DFT results

HSE06 ΔSCF on r2SCAN+rVV10 geometries run on dried amorphous SiO2, with strained, exposed Si and 1.4 free OH per nm², O atom (in C3H9HfO3; bonded to C and Hf; accepting an H bond from O; one of 2 alike) of reacted Hf(OMe)4 (split into C3H9HfO3 (on O and Si) and CH3O (on Si)), coverage 0.69 per nm² (remark: its lab check passed, but had no case like this; one small patch, and a learned potential made the glass; the surface is metastable, as it has a lower form; other products may be lower) finished: core-level O 1s binding energy (from the vacuum level of the adsorbate-free surface, calibrated to one measured line) = 536.54 eV, core-level O 1s binding-energy shift (relative to the substrate's own line) = -1.62 eV